Relaxed structures from a DFT study of Rh on Ge's site in GeO2 (P42/mnm)

They can include metastable forms and reference structures, such as a clean host or a free molecule. Learned potentials proposed many of the starting structures, and made any amorphous part.

A periodic cell (Ge47O96Rh, charge +1, net moment 2 μB), relaxed in r2SCAN:
144
Lattice="0 8.8232 8.6103 8.8232 0 -8.6103 0 8.8232 -8.6103" pbc="T T T"
O 7.472 7.473 -14.345
O 7.968 5.269 -12.914
Ge 6.618 6.619 -12.903
O 5.268 7.968 -12.914
O 7.965 9.681 -12.888
O 7.471 7.472 -11.471
Ge 4.411 8.824 -11.481
O 5.757 10.177 -11.476
O 7.469 11.889 -11.476
Ge 8.822 13.235 -11.481
O 7.966 5.259 -10.043
Ge 6.616 6.616 -10.041
O 5.259 7.967 -10.043
O 3.545 9.679 -10.045
O 7.965 9.681 -10.037
Ge 6.615 11.031 -10.043
O 5.264 12.382 -10.043
O 7.967 14.102 -10.045
O 7.482 3.043 -8.61
Ge 4.411 4.412 -8.61
O 5.758 5.759 -8.61
O 3.043 7.483 -8.61
O 7.47 7.47 -8.61
Ge 4.412 8.827 -8.61
O 5.756 10.178 -8.61
O 7.469 11.89 -8.61
Ge 8.82 13.234 -8.61
Ge 6.591 2.232 -7.171
O 5.263 3.56 -7.176
O 3.56 5.263 -7.176
O 7.966 5.259 -7.177
Ge 2.231 6.592 -7.171
Ge 6.616 6.616 -7.179
O 5.259 7.967 -7.177
O 3.545 9.679 -7.175
O 7.965 9.681 -7.183
Ge 2.225 11.049 -7.153
Ge 6.615 11.031 -7.177
O 5.264 12.382 -7.177
O 7.967 14.102 -7.175
Ge 6.597 15.421 -7.153
O 7.96 0.863 -7.115
O 0.862 7.961 -7.115
O 5.763 1.351 -5.737
O 3.063 3.063 -5.744
O 7.472 3.06 -5.737
Ge 4.411 4.412 -5.732
O 1.351 5.764 -5.737
O 5.76 5.76 -5.744
O 3.059 7.472 -5.737
O 7.471 7.472 -5.749
Ge 0 8.823 -5.677
Ge 4.411 8.824 -5.739
O 1.35 10.174 -5.735
O 5.757 10.177 -5.744
O 3.064 11.888 -5.728
O 7.469 11.889 -5.744
Ge 4.411 13.235 -5.739
Ge 8.822 13.235 -5.739
O 5.758 14.582 -5.728
Ge 6.613 2.21 -4.298
O 5.267 3.556 -4.304
O 3.556 5.267 -4.304
O 7.968 5.269 -4.306
Ge 2.209 6.614 -4.298
Ge 6.618 6.619 -4.317
O 0.858 7.965 -4.277
O 5.268 7.968 -4.306
O 3.554 9.678 -4.303
O 7.965 9.681 -4.332
Ge 2.205 11.028 -4.293
Ge 6.613 11.033 -4.312
O 0.855 12.378 -4.303
O 5.267 12.38 -4.305
O 3.556 14.09 -4.305
O 3.064 3.065 -2.881
Ge 0 4.412 -2.871
Ge 4.411 4.412 -2.87
O 1.354 5.757 -2.865
O 5.758 5.759 -2.881
O 3.066 7.469 -2.865
O 7.472 7.473 -2.875
Ge 4.411 8.823 -2.871
O 1.351 10.175 -2.861
O 5.763 10.174 -2.872
O 3.063 11.887 -2.866
O 7.472 11.883 -2.872
Ge 4.411 13.235 -2.877
O 1.351 14.587 -2.872
O 5.76 14.583 -2.866
O 3.059 16.295 -2.872
Ge 0 8.823 -2.845
Ge 2.225 2.226 -1.457
Ge 6.597 6.598 -1.457
O 7.96 9.686 -1.495
O 0.862 16.784 -1.495
O 0.856 3.545 -1.434
O 3.558 5.265 -1.433
Ge 2.207 6.616 -1.432
O 0.857 7.966 -1.426
O 5.278 7.967 -1.434
O 3.564 9.68 -1.433
Ge 2.207 11.031 -1.431
Ge 6.591 11.055 -1.439
O 0.856 12.388 -1.433
O 5.263 12.383 -1.434
O 3.56 14.087 -1.434
Ge 2.231 15.415 -1.439
Rh 0 0 0
O 1.363 1.363 0
O 3.057 3.058 0
Ge 0.003 4.413 0
Ge 4.411 4.412 0
O 1.354 5.757 0
O 5.765 5.766 0
O 3.066 7.469 0
O 7.46 7.461 0
Ge 0 8.823 0
Ge 4.41 8.82 0
O 1.353 10.177 0
O 5.78 10.164 0
O 3.065 11.888 0
O 1.34 14.603 0
O 0.856 3.545 1.435
O 3.558 5.265 1.434
Ge 2.207 6.616 1.433
O 0.857 7.966 1.427
O 5.278 7.967 1.435
O 3.564 9.68 1.434
Ge 2.207 11.031 1.432
O 0.856 12.388 1.434
Ge 0 8.823 2.846
Ge 0 4.412 2.871
O 1.354 5.757 2.866
O 3.066 7.469 2.866
Ge 4.411 8.823 2.871
O 1.351 10.175 2.861
Ge 2.209 6.614 4.299
O 0.858 7.965 4.278
O 3.554 9.678 4.304
Ge 2.205 11.028 4.294
O 0.855 12.378 4.304
Ge 0 8.823 5.678
O 1.35 10.174 5.735

A periodic cell (Ge47O96Rh, net moment 1 μB), relaxed in r2SCAN:
144
Lattice="0 8.8232 8.6103 8.8232 0 -8.6103 0 8.8232 -8.6103" pbc="T T T"
O 7.474 7.469 -14.348
O 7.969 9.678 -12.915
O 7.474 7.469 -11.482
Ge 4.409 8.821 -11.482
O 5.761 10.173 -11.486
O 7.474 11.886 -11.486
O 7.969 9.678 -10.053
Ge 6.617 11.029 -10.06
O 5.265 12.381 -10.053
O 7.977 5.28 -10.035
Ge 6.619 6.617 -10.044
O 5.265 7.964 -10.049
O 3.552 9.677 -10.049
O 7.969 14.094 -10.049
O 7.474 3.063 -8.586
Ge 4.411 4.412 -8.604
O 5.763 5.76 -8.609
O 3.06 7.472 -8.612
O 7.471 7.475 -8.611
Ge 0 8.823 -8.604
Ge 4.409 8.821 -8.616
O 5.76 10.172 -8.633
O 3.063 11.883 -8.611
O 7.474 11.886 -8.633
O 5.763 14.584 -8.611
O 7.969 0.854 -7.167
Ge 6.617 2.206 -7.16
O 5.265 3.558 -7.167
O 3.555 5.269 -7.173
O 7.969 5.271 -7.171
Ge 2.205 6.618 -7.177
Ge 6.615 6.618 -7.176
O 0.856 7.967 -7.173
O 5.258 7.956 -7.185
O 3.544 9.67 -7.185
O 7.974 9.672 -7.186
Ge 2.206 11.027 -7.176
Ge 6.617 11.029 -7.211
O 5.26 12.386 -7.186
O 7.977 14.103 -7.185
Ge 6.619 15.44 -7.176
O 5.741 10.154 -5.826
O 7.493 11.905 -5.826
Ge 4.4 13.246 -5.755
O 5.761 1.35 -5.733
O 3.057 3.062 -5.738
O 7.474 3.062 -5.733
Ge 4.41 4.413 -5.738
O 1.351 5.763 -5.739
O 5.761 5.766 -5.738
O 3.06 7.472 -5.739
O 7.472 7.476 -5.741
Ge 0.001 8.822 -5.738
Ge 4.407 8.819 -5.747
O 1.354 10.173 -5.738
O 3.064 11.884 -5.741
O 5.762 14.582 -5.741
Ge 6.617 2.206 -4.305
O 5.266 3.557 -4.305
O 3.554 5.269 -4.305
O 7.969 5.271 -4.305
Ge 2.205 6.618 -4.305
Ge 6.616 6.621 -4.305
O 0.857 7.966 -4.305
O 5.274 7.98 -4.305
O 3.568 9.686 -4.305
O 7.988 9.658 -4.305
Ge 2.209 11.028 -4.305
Rh 6.617 11.029 -4.305
O 0.859 12.381 -4.305
O 5.246 12.4 -4.305
O 3.553 14.093 -4.305
O 7.961 14.079 -4.305
Ge 6.618 15.437 -4.305
O 5.265 16.788 -4.305
O 3.057 3.062 -2.872
Ge 0.004 4.416 -2.862
Ge 4.41 4.413 -2.872
O 1.351 5.763 -2.871
O 5.761 5.766 -2.872
O 3.06 7.472 -2.871
O 7.472 7.476 -2.868
Ge 0.001 8.822 -2.872
Ge 4.407 8.819 -2.862
O 1.354 10.173 -2.872
O 3.064 11.885 -2.868
Ge 0.002 13.237 -2.872
Ge 4.4 13.246 -2.855
O 1.351 14.586 -2.87
O 5.762 14.582 -2.868
O 3.06 16.296 -2.87
O 5.741 10.154 -2.783
O 7.493 11.905 -2.783
Ge 2.205 2.208 -1.433
O 0.867 3.566 -1.425
O 3.555 5.269 -1.437
Ge 2.205 6.618 -1.433
Ge 6.615 6.618 -1.433
O 0.856 7.967 -1.437
O 5.258 7.956 -1.425
O 3.544 9.67 -1.425
O 7.974 9.672 -1.424
Ge 2.206 11.027 -1.433
Ge 6.617 11.029 -1.399
O 0.859 12.381 -1.439
O 5.26 12.386 -1.424
O 3.551 14.096 -1.428
Ge 2.205 15.441 -1.434
O 0.86 16.786 -1.428
O 1.348 1.352 0.001
Ge 0.002 4.414 0.006
Ge 4.411 4.412 -0.006
O 1.351 5.763 0.002
O 3.06 7.472 0.002
O 7.471 7.475 0.001
Ge 0 8.823 -0.006
Ge 4.409 8.821 0.006
O 1.348 10.175 0
O 5.76 10.172 0.024
O 3.063 11.883 0.001
Ge 0.002 13.238 -0.006
O 1.351 14.587 -0.001
O 0.859 3.558 1.44
O 3.551 5.272 1.429
Ge 2.205 6.618 1.435
O 0.86 7.963 1.429
O 5.265 7.964 1.44
O 3.552 9.677 1.44
Ge 2.205 11.032 1.434
O 0.867 12.389 1.426
Ge 0.002 4.414 2.872
O 1.351 5.763 2.87
O 3.06 7.472 2.87
Ge 0.011 8.812 2.856
Ge 4.409 8.821 2.872
O 1.347 10.174 2.869
Ge 0.004 13.239 2.863
Ge 2.205 6.618 4.306
O 0.858 7.965 4.306
O 3.552 9.678 4.306
Ge 2.202 11.03 4.306
O 0.843 12.373 4.306
O 1.347 10.174 5.742
Ge 0.011 8.812 5.756

A periodic cell (Ge47O96Rh, charge -1), relaxed in r2SCAN:
144
Lattice="0 8.8232 8.6103 8.8232 0 -8.6103 0 8.8232 -8.6103" pbc="T T T"
O 7.476 7.474 -14.348
O 5.268 7.968 -12.915
O 7.967 9.679 -12.915
Ge 8.809 4.398 -11.47
O 7.476 7.474 -11.482
Ge 4.408 8.821 -11.481
O 5.761 10.173 -11.485
O 7.473 11.885 -11.485
O 7.969 9.677 -10.05
Ge 6.617 11.029 -10.053
O 5.265 12.381 -10.05
O 7.984 5.292 -10.029
Ge 6.622 6.618 -10.044
O 5.268 7.968 -10.048
O 3.556 9.68 -10.048
O 7.966 14.091 -10.048
O 7.473 3.062 -8.588
Ge 4.411 4.412 -8.611
O 5.764 5.759 -8.61
O 3.059 7.471 -8.613
O 7.47 7.476 -8.609
Ge 4.41 8.822 -8.615
O 5.761 10.173 -8.632
O 3.064 11.882 -8.609
O 7.473 11.885 -8.632
O 5.764 14.583 -8.609
O 7.969 0.854 -7.17
Ge 6.617 2.206 -7.167
O 5.265 3.558 -7.17
O 3.555 5.268 -7.176
O 7.966 5.267 -7.172
Ge 2.205 6.618 -7.173
Ge 6.612 6.617 -7.176
O 5.25 7.943 -7.191
O 0.856 7.967 -7.176
O 3.531 9.662 -7.191
O 7.979 9.667 -7.185
Ge 2.205 11.024 -7.176
Ge 6.617 11.029 -7.191
O 5.255 12.391 -7.185
O 7.984 14.115 -7.191
Ge 6.622 15.441 -7.176
O 5.732 10.144 -5.849
O 7.502 11.915 -5.849
O 5.761 1.35 -5.735
O 3.062 3.065 -5.737
O 7.473 3.062 -5.735
Ge 4.41 4.413 -5.739
O 1.349 5.761 -5.738
O 5.758 5.761 -5.737
O 3.062 7.475 -5.738
O 7.473 7.462 -5.746
Ge 0.001 8.823 -5.739
Ge 4.425 8.837 -5.749
O 1.349 10.171 -5.737
O 3.05 11.885 -5.746
Ge 4.405 13.241 -5.74
Ge 8.809 13.221 -5.749
O 5.761 14.596 -5.746
O 3.555 0.857 -4.305
Ge 6.617 2.206 -4.305
O 5.267 3.556 -4.305
O 3.556 5.267 -4.305
O 7.966 5.268 -4.305
Ge 2.205 6.618 -4.305
Ge 6.614 6.627 -4.305
O 0.855 7.968 -4.305
O 5.271 7.975 -4.305
O 8.022 9.624 -4.305
O 3.563 9.684 -4.305
Ge 2.214 11.026 -4.305
Rh 6.617 11.029 -4.305
O 0.855 12.378 -4.305
O 5.212 12.434 -4.305
O 3.534 14.112 -4.305
O 7.963 14.083 -4.305
Ge 6.62 15.432 -4.305
O 3.062 3.065 -2.872
Ge 4.41 4.413 -2.87
O 1.349 5.761 -2.871
O 5.758 5.761 -2.872
O 3.062 7.475 -2.871
O 7.473 7.462 -2.863
Ge 0.001 8.823 -2.87
Ge 4.425 8.837 -2.86
O 1.349 10.171 -2.872
O 3.05 11.885 -2.863
Ge 0.003 13.238 -2.871
Ge 4.405 13.241 -2.869
O 1.348 14.583 -2.865
O 5.761 14.596 -2.863
O 3.063 16.299 -2.865
O 5.732 10.144 -2.76
O 7.502 11.914 -2.76
Ge 2.206 2.211 -1.433
O 0.88 3.573 -1.418
O 3.555 5.268 -1.433
Ge 2.205 6.618 -1.437
Ge 6.612 6.617 -1.433
O 5.25 7.943 -1.418
O 0.856 7.967 -1.433
O 3.531 9.662 -1.418
O 7.979 9.667 -1.424
Ge 2.205 11.024 -1.433
Ge 6.617 11.029 -1.418
O 0.855 12.378 -1.438
O 5.255 12.391 -1.424
O 3.55 14.096 -1.434
Ge 2.205 15.441 -1.434
O 0.861 16.785 -1.434
Ge 0 0 -0.001
O 1.347 1.353 0
Ge 0.001 4.413 0.005
Ge 4.411 4.412 0.002
O 1.352 5.764 0.004
O 3.059 7.471 0.004
O 7.47 7.476 0
Ge 0 8.823 0.002
Ge 4.41 8.822 0.005
O 1.347 10.176 0.001
O 5.761 10.173 0.023
O 3.064 11.882 0
Ge 0.001 13.236 -0.004
O 1.352 14.587 -0.003
O 0.855 3.555 1.439
O 3.55 5.273 1.435
Ge 2.205 6.618 1.435
O 0.861 7.962 1.435
O 5.268 7.968 1.439
O 3.556 9.68 1.439
Ge 2.206 11.034 1.434
O 0.88 12.396 1.419
Ge 0.003 4.415 2.872
O 1.348 5.76 2.866
O 3.063 7.475 2.866
Ge 0.006 8.817 2.87
Ge 4.408 8.821 2.872
O 1.361 10.173 2.864
Ge 2.205 6.618 4.306
O 0.877 7.946 4.306
Ge 2.196 11.032 4.306
O 0.848 12.375 4.306
Ge 0.006 8.817 5.741
O 1.361 10.173 5.747
